Computed values

r²SCAN gives AgIrSc2C [No. 123] a calculated energy band gap of 0.00 eV.